Computed values

Q: What does r2SCAN+rVV10 give for a (001) slab of orthorhombic thallium manganese chloride (TlMnCl3) (space group Pnma) (7.2 Å thick layer)?
A: The electron affinity (EA) is 3.02 eV.

Task: estimate the HSE12s result for a (100) slab of beta-bismuth trifluoride (16.3 Å thick layer).
Answer: electron affinity (EA) 2.63 eV